Relaxed structures from a DFT study of Ga on Si's site at the perfect screw dislocation in SiC (F-43m)

They can include metastable forms and reference structures, such as a clean host or a free molecule. Learned potentials proposed many of the starting structures, and made any amorphous part.

The defect in the dipole's cell (C288GaSi287, charge +1), relaxed in r2SCAN:
576
Lattice="16.3671 -15.1168 1.5399 15.8743 15.1168 -1.5401 0 0 12.3218" pbc="T T T"
Si 23.154 7.876 -0.756
C 10.64 7.188 -0.562
C 21.36 7.279 -0.598
Si 10.641 5.304 -0.513
Si 12.421 7.831 -0.461
Si 19.55 10.427 -0.466
C 14.234 4.71 -0.377
C 19.579 4.766 -0.44
Si 16.006 5.361 -0.375
C 15.999 7.246 -0.41
Si 17.776 7.895 -0.443
C 12.418 9.717 -0.434
C 17.769 9.782 -0.402
Si 14.192 10.367 -0.367
Si 14.259 2.824 -0.265
C 14.173 12.252 -0.258
Si 15.937 12.911 -0.228
Si 17.87 0.342 -0.022
Si 31.348 0.308 0.012
C 15.883 14.797 -0.034
C 10.923 -0.391 0.053
C 21.348 -0.32 0.052
Si 4.425 0.369 0.065
C 19.769 -2.821 0.331
Si 10.877 -2.279 0.298
C 4.374 2.249 0.297
Si 27.697 2.785 0.304
Si 21.542 -2.17 0.395
C 25.909 2.118 0.379
C 9.128 -2.989 0.523
Si 6.147 2.868 0.505
Si 9.096 -4.816 0.598
C 6.143 4.755 0.586
C 23.397 -5.344 0.679
Si 24.065 5.348 0.675
C 24.065 7.231 0.729
C 7.284 -5.361 0.835
Si 7.937 5.338 0.821
C 7.942 7.228 0.778
Si 25.184 -4.75 0.915
Si 22.247 2.916 0.937
C 22.26 4.778 0.911
Si 9.736 7.825 0.933
C 25.16 -2.818 0.994
Si 20.461 7.91 0.98
C 20.46 9.799 1.029
Si 5.423 -2.135 1.14
C 8.272 -0.462 1.122
C 9.805 2.144 1.079
C 11.551 4.684 1.072
Si 13.329 5.328 1.137
Si 18.678 5.39 1.108
C 13.321 7.215 1.097
C 18.677 7.273 1.081
Si 15.098 7.863 1.13
Si 11.518 10.342 1.091
C 3.651 -2.798 1.196
Si 26.953 -2.252 1.21
C 20.49 2.26 1.216
Si 11.574 2.796 1.184
C 16.906 4.739 1.175
C 15.089 9.749 1.165
Si 16.864 10.399 1.164
C 15.162 2.195 1.313
Si 16.923 2.853 1.288
C 16.838 12.285 1.277
C 26.845 -0.373 1.445
Si 1.755 0.34 1.544
Si 9.947 0.266 1.466
Si 15.222 0.308 1.523
Si 28.66 0.282 1.535
Si 20.484 0.385 1.49
C 13.473 -0.35 1.565
C 5.32 -0.256 1.574
C 18.759 -0.29 1.573
C 15.413 -12.921 1.741
Si 17.18 -12.266 1.767
C 17.084 -2.833 1.781
Si 13.517 -2.236 1.753
Si 18.849 -2.18 1.802
C 28.601 2.163 1.796
Si 3.476 2.875 1.84
C 17.155 -10.379 1.876
Si 13.579 -9.792 1.909
Si 18.931 -9.735 1.942
Si 15.346 -7.257 1.919
C 15.335 -5.37 1.886
Si 17.109 -4.722 1.889
C 11.754 -2.888 1.855
C 11.796 -10.44 1.968
C 13.567 -7.905 1.951
C 18.925 -7.847 1.971
C 20.703 -5.32 2.028
Si 11.764 -4.772 1.957
Si 8.181 -2.249 2.009
Si 25.011 2.781 2.048
Si 9.986 -7.284 2.113
Si 20.707 -7.212 2.071
C 9.985 -5.407 2.118
C 22.494 -2.79 2.078
Si 6.999 0.445 2.106
C 7.054 2.308 2.098
C 24.976 4.673 2.14
Si 22.493 -4.705 2.16
Si 23.155 7.878 2.322
Si 6.377 -4.694 2.439
C 23.188 2.222 2.397
C 8.858 4.697 2.434
C 26.104 -5.409 2.471
C 6.386 -2.794 2.535
Si 8.859 2.804 2.498
Si 21.357 5.394 2.481
C 10.636 7.205 2.518
C 21.362 7.274 2.485
Si 24.289 -2.277 2.582
C 19.578 4.765 2.642
Si 10.644 5.314 2.567
Si 12.419 7.837 2.618
Si 17.774 7.892 2.638
C 12.412 9.724 2.645
Si 19.548 10.421 2.614
C 27.873 -2.887 2.734
C 14.229 4.704 2.703
Si 16.003 5.357 2.706
C 15.997 7.243 2.67
C 17.768 9.778 2.677
Si 14.189 10.37 2.713
Si 2.73 -2.175 2.801
Si 29.641 -2.236 2.837
C 12.48 2.16 2.788
Si 14.251 2.816 2.816
Si 19.58 2.886 2.752
C 14.165 12.257 2.822
C 17.824 2.227 2.85
Si 15.933 12.913 2.854
C 29.594 -0.35 3.024
Si 23.012 0.519 2.959
C 15.87 14.799 3.048
C 10.731 -0.376 3.138
C 2.633 -0.292 3.052
C 16.121 -0.322 3.093
C 21.403 -0.265 3.115
Si 12.532 0.279 3.053
Si 17.86 0.341 3.064
Si 26.082 0.273 3.121
Si 31.35 0.308 3.072
Si 4.368 0.36 3.138
C 18.077 -12.891 3.286
Si 14.506 -12.299 3.313
C 14.418 -2.867 3.31
Si 16.178 -2.209 3.284
C 14.478 -10.412 3.426
Si 16.256 -9.762 3.425
Si 14.437 -4.752 3.418
C 19.766 -2.803 3.413
Si 10.833 -2.252 3.378
C 4.373 2.25 3.378
Si 27.705 2.798 3.401
C 19.828 -10.358 3.489
C 16.244 -7.874 3.461
Si 12.669 -7.286 3.509
Si 18.023 -7.229 3.494
C 12.664 -5.402 3.483
C 18.013 -5.339 3.457
Si 19.791 -4.701 3.524
Si 21.536 -2.172 3.499
C 24.402 -0.467 3.504
C 25.926 2.143 3.495
Si 10.896 -9.812 3.554
Si 21.607 -9.729 3.632
C 10.887 -7.931 3.608
C 21.606 -7.847 3.644
C 9.045 -2.821 3.599
Si 6.137 2.922 3.596
Si 9.065 -4.743 3.675
C 6.139 4.783 3.674
Si 23.398 -7.253 3.804
C 23.403 -5.365 3.76
Si 24.067 5.332 3.753
C 24.062 7.219 3.802
C 7.279 -5.348 3.916
Si 7.941 5.343 3.903
C 7.943 7.231 3.862
Si 25.216 -4.826 3.991
C 22.269 4.737 3.978
Si 9.737 7.825 4.031
C 25.245 -2.991 4.067
Si 22.223 2.875 4.103
Si 20.456 7.906 4.058
C 20.452 9.79 4.11
Si 5.424 -2.158 4.218
C 9.785 2.116 4.181
C 11.545 4.674 4.151
Si 13.325 5.323 4.217
Si 18.675 5.388 4.19
C 13.319 7.212 4.175
C 18.674 7.271 4.161
Si 15.097 7.862 4.209
C 15.09 9.749 4.243
Si 11.518 10.338 4.183
Si 16.866 10.401 4.243
C 3.65 -2.809 4.274
Si 27.002 -2.283 4.29
C 20.47 2.245 4.305
Si 11.564 2.78 4.271
C 16.904 4.738 4.256
C 15.16 2.194 4.391
Si 16.921 2.853 4.368
C 16.841 12.288 4.354
C 27.044 -0.391 4.533
C 13.469 -0.355 4.614
C 5.261 -0.292 4.63
C 18.755 -0.292 4.645
Si 1.753 0.34 4.634
Si 15.215 0.307 4.586
Si 28.745 0.279 4.618
Si 6.981 0.417 4.622
Si 20.486 0.368 4.604
Si 9.901 0.241 4.724
C 15.411 -12.923 4.818
Si 17.179 -12.267 4.846
Si 13.511 -2.24 4.822
C 11.749 -2.896 4.912
C 17.08 -2.834 4.864
Si 18.842 -2.18 4.889
C 28.621 2.162 4.878
Si 3.475 2.875 4.923
C 17.154 -10.381 4.956
Si 13.58 -9.789 4.992
Si 18.93 -9.737 5.021
C 13.567 -7.903 5.034
Si 15.346 -7.257 5.002
C 15.334 -5.37 4.969
Si 11.76 -4.779 5.025
Si 17.108 -4.722 4.972
C 11.798 -10.434 5.055
C 18.922 -7.851 5.051
Si 20.705 -7.221 5.15
C 20.698 -5.332 5.106
C 22.485 -2.831 5.137
Si 9.982 -7.292 5.175
C 9.98 -5.413 5.166
Si 22.486 -4.724 5.234
C 24.395 -0.495 5.186
C 7.043 2.239 5.157
Si 24.971 2.802 5.16
C 24.97 4.689 5.229
Si 8.174 -2.301 5.266
Si 23.154 7.868 5.402
Si 6.367 -4.71 5.526
Si 24.298 -2.327 5.5
C 8.849 4.689 5.513
C 26.104 -5.409 5.581
C 6.367 -2.823 5.637
C 8.265 -0.472 5.608
C 23.163 2.216 5.565
Si 8.839 2.795 5.577
Si 10.642 5.303 5.647
Si 21.353 5.393 5.563
C 10.641 7.187 5.597
C 21.36 7.268 5.555
C 19.575 4.762 5.721
Si 12.421 7.83 5.699
Si 17.775 7.896 5.718
C 12.419 9.715 5.726
Si 19.549 10.429 5.693
C 27.874 -2.894 5.836
Si 19.574 2.884 5.844
C 14.233 4.709 5.784
Si 16.004 5.361 5.787
C 15.997 7.247 5.751
C 17.768 9.782 5.758
Si 14.193 10.366 5.793
Si 2.735 -2.168 5.88
Si 29.641 -2.239 5.929
C 12.497 2.164 5.869
C 17.818 2.226 5.932
Si 14.258 2.823 5.896
C 14.176 12.252 5.901
Si 15.94 12.911 5.932
Si 26.042 0.244 6.031
C 29.6 -0.353 6.134
C 2.663 -0.285 6.135
Si 12.615 0.279 6.131
Si 17.854 0.34 6.142
C 15.887 14.797 6.124
C 10.923 -0.393 6.214
C 16.106 -0.321 6.173
C 21.376 -0.294 6.162
Si 31.35 0.308 6.17
Si 4.425 0.369 6.225
Si 23.103 0.401 6.17
C 18.075 -12.89 6.367
Si 14.514 -12.295 6.395
C 14.407 -2.862 6.39
Si 16.17 -2.208 6.364
C 14.482 -10.41 6.506
Si 16.258 -9.761 6.505
C 16.245 -7.875 6.541
C 18.013 -5.342 6.537
Si 14.432 -4.749 6.499
C 19.767 -2.814 6.49
Si 10.876 -2.281 6.459
C 4.375 2.249 6.457
Si 27.694 2.785 6.474
C 19.828 -10.356 6.571
Si 10.89 -9.803 6.639
Si 12.665 -7.281 6.59
Si 18.023 -7.23 6.574
C 12.656 -5.395 6.564
Si 19.792 -4.704 6.603
Si 21.539 -2.17 6.559
C 25.907 2.117 6.558
Si 21.607 -9.722 6.722
C 10.879 -7.915 6.69
C 21.608 -7.839 6.728
C 9.127 -2.992 6.683
Si 6.148 2.867 6.666
C 6.143 4.754 6.747
C 23.401 -5.349 6.84
Si 9.094 -4.819 6.758
Si 24.064 5.35 6.842
Si 23.402 -7.244 6.888
C 7.942 7.226 6.94
C 24.064 7.233 6.889
C 7.284 -5.366 6.994
Si 7.937 5.337 6.982
Si 25.191 -4.756 7.078
Si 22.247 2.923 7.147
C 22.26 4.78 7.062
Si 9.738 7.821 7.093
Si 20.459 7.913 7.135
C 25.175 -2.832 7.152
C 9.805 2.144 7.24
C 11.551 4.684 7.233
C 18.677 7.274 7.24
C 20.459 9.8 7.185
Si 5.423 -2.135 7.3
C 8.272 -0.463 7.283
Si 11.574 2.796 7.345
C 16.905 4.74 7.336
Si 13.328 5.328 7.298
Si 18.677 5.391 7.271
C 13.32 7.215 7.258
Si 15.097 7.863 7.292
C 15.089 9.749 7.326
Si 11.52 10.34 7.252
Si 16.864 10.4 7.326
C 3.65 -2.797 7.356
Si 26.965 -2.255 7.369
C 20.487 2.253 7.38
C 16.837 12.285 7.439
C 15.16 2.195 7.476
Si 16.921 2.854 7.452
C 26.873 -0.375 7.603
Si 9.947 0.266 7.627
C 13.471 -0.351 7.728
C 5.319 -0.256 7.734
C 18.754 -0.293 7.723
Si 1.758 0.341 7.703
Si 15.219 0.309 7.686
Si 28.674 0.282 7.693
Si 20.485 0.365 7.65
C 15.413 -12.922 7.901
Si 17.18 -12.266 7.928
C 17.082 -2.834 7.941
Si 13.516 -2.236 7.915
C 17.155 -10.379 8.037
C 15.334 -5.37 8.047
C 11.754 -2.888 8.016
Si 18.846 -2.18 7.964
C 28.607 2.163 7.958
Si 3.477 2.876 8
C 11.793 -10.441 8.132
Si 13.578 -9.793 8.071
Si 18.931 -9.734 8.102
C 13.566 -7.905 8.112
C 18.925 -7.846 8.131
Si 15.345 -7.257 8.08
Si 11.763 -4.772 8.119
Si 17.109 -4.722 8.05
Si 20.708 -7.211 8.232
C 20.706 -5.318 8.187
C 22.509 -2.792 8.229
Si 8.181 -2.249 8.169
Si 24.987 2.814 8.242
Si 9.985 -7.284 8.276
C 9.984 -5.407 8.278
Si 22.498 -4.701 8.319
Si 6.999 0.444 8.267
C 7.054 2.308 8.259
C 24.982 4.701 8.308
Si 23.156 7.887 8.483
C 26.109 -5.417 8.631
Si 6.377 -4.694 8.597
C 23.176 2.313 8.631
C 8.858 4.697 8.595
Si 21.354 5.415 8.642
C 21.36 7.289 8.638
C 6.386 -2.794 8.695
Si 24.316 -2.265 8.738
Si 23.137 0.446 8.652
Si 8.859 2.804 8.66
Si 10.644 5.314 8.729
C 10.636 7.205 8.681
C 19.579 4.768 8.8
C 15.997 7.244 8.831
Si 12.419 7.837 8.781
Si 17.775 7.893 8.799
C 12.411 9.725 8.808
C 17.768 9.778 8.838
Si 19.549 10.422 8.774
C 27.881 -2.89 8.892
C 12.48 2.161 8.949
Si 19.585 2.886 8.916
C 14.229 4.705 8.865
Si 16.003 5.358 8.868
Si 14.188 10.37 8.875
Si 2.729 -2.174 8.962
Si 29.646 -2.236 8.996
C 17.826 2.229 9.011
Si 14.251 2.817 8.978
C 14.164 12.258 8.985
Si 15.932 12.913 9.016
C 2.632 -0.291 9.213
C 29.61 -0.349 9.18
C 21.458 -0.249 9.225
Si 12.533 0.28 9.215
Si 17.868 0.343 9.222
Si 31.359 0.31 9.231
C 15.87 14.799 9.212
C 10.732 -0.375 9.299
C 16.127 -0.32 9.255
Si 26.104 0.274 9.266
Si 4.367 0.36 9.299
C 18.079 -12.89 9.446
Si 16.181 -2.207 9.445
Si 14.509 -12.298 9.474
C 14.42 -2.864 9.471
Si 10.834 -2.25 9.54
C 4.373 2.251 9.539
C 14.48 -10.411 9.586
C 19.828 -10.357 9.65
Si 16.257 -9.76 9.585
C 16.246 -7.872 9.621
C 12.666 -5.398 9.644
C 18.016 -5.337 9.617
Si 14.439 -4.75 9.579
C 19.774 -2.798 9.568
Si 21.548 -2.145 9.632
C 24.441 -0.476 9.598
Si 27.708 2.803 9.561
Si 10.898 -9.802 9.719
Si 12.671 -7.282 9.67
Si 18.025 -7.227 9.654
Si 19.796 -4.695 9.683
C 25.936 2.153 9.656
Si 21.608 -9.728 9.792
C 10.89 -7.922 9.77
C 21.607 -7.846 9.804
Si 9.066 -4.739 9.836
C 9.046 -2.818 9.759
Si 6.137 2.923 9.757
C 6.138 4.784 9.835
C 23.404 -5.364 9.919
Si 24.063 5.36 9.917
Si 23.398 -7.251 9.965
C 7.942 7.232 10.023
C 24.065 7.242 9.965
C 7.28 -5.341 10.076
Si 25.219 -4.831 10.15
C 22.257 4.797 10.136
Si 7.94 5.344 10.064
C 25.255 -3.007 10.221
Si 22.257 2.933 10.2
Si 9.736 7.826 10.194
Si 20.457 7.911 10.22
C 9.785 2.117 10.343
C 11.545 4.675 10.313
Si 18.678 5.389 10.35
C 13.319 7.213 10.337
C 18.676 7.272 10.321
C 20.453 9.793 10.271
Si 11.515 10.34 10.346
C 3.651 -2.809 10.435
Si 27.005 -2.282 10.445
Si 5.425 -2.157 10.379
Si 11.564 2.781 10.432
C 16.906 4.739 10.417
Si 13.326 5.324 10.379
Si 15.098 7.862 10.371
C 15.09 9.749 10.405
Si 16.866 10.401 10.405
C 20.494 2.262 10.458
Si 16.923 2.854 10.529
C 16.841 12.288 10.516
C 15.162 2.195 10.553
C 27.078 -0.388 10.675
Si 15.221 0.308 10.747
Si 20.52 0.381 10.713
C 13.473 -0.352 10.775
C 5.261 -0.291 10.791
C 18.779 -0.288 10.798
Si 1.753 0.341 10.796
Si 28.764 0.283 10.772
Si 6.981 0.418 10.783
Si 9.901 0.242 10.885
C 15.416 -12.921 10.978
Si 17.182 -12.266 11.006
C 17.088 -2.83 11.024
Si 13.515 -2.238 10.983
Si 18.855 -2.178 11.046
C 28.629 2.167 11.035
C 17.156 -10.38 11.116
C 15.338 -5.367 11.129
Si 17.112 -4.719 11.132
C 11.752 -2.892 11.073
Si 3.476 2.875 11.084
C 11.804 -10.427 11.216
Si 13.583 -9.785 11.153
Si 18.932 -9.736 11.182
C 13.571 -7.899 11.195
C 18.924 -7.849 11.211
Si 15.349 -7.254 11.162
Si 11.764 -4.774 11.186
Si 9.986 -7.28 11.337
Si 20.706 -7.217 11.31
C 9.984 -5.404 11.327
C 20.7 -5.329 11.265
C 22.49 -2.819 11.291
C 24.485 -0.518 11.261
C 7.043 2.24 11.317
Si 24.979 2.838 11.305
Si 22.487 -4.713 11.39
Si 8.175 -2.299 11.427
C 24.987 4.721 11.384
Si 24.306 -2.312 11.636
C 26.102 -5.41 11.746
Si 6.367 -4.707 11.688
C 23.178 2.389 11.681
Si 8.838 2.796 11.738
C 8.849 4.69 11.674
Si 21.357 5.405 11.723
C 6.368 -2.82 11.798
C 8.265 -0.47 11.77
Ga 23.017 0.484 11.887
C 27.868 -2.892 12
Si 2.735 -2.169 12.042
C 12.498 2.165 12.03
Si 19.583 2.887 11.99
Si 29.636 -2.238 12.092
C 17.825 2.227 12.091
Si 26.051 0.242 12.153
C 29.597 -0.351 12.3
C 2.662 -0.285 12.297
C 16.118 -0.318 12.333
Si 12.616 0.28 12.292
C 18.076 -12.89 12.528
Si 16.177 -2.205 12.524
Si 14.518 -12.292 12.555
C 14.412 -2.859 12.551
C 14.485 -10.407 12.667
C 19.828 -10.356 12.732
Si 16.26 -9.759 12.666
C 16.247 -7.874 12.702
Si 18.024 -7.23 12.735
C 12.66 -5.39 12.725
C 18.013 -5.344 12.698
Si 14.435 -4.746 12.659
Si 10.898 -9.787 12.796
C 10.887 -7.902 12.85
Si 12.67 -7.274 12.751
Si 19.791 -4.705 12.763
Si 21.607 -9.721 12.883
C 21.607 -7.838 12.889
Si 23.4 -7.241 13.048
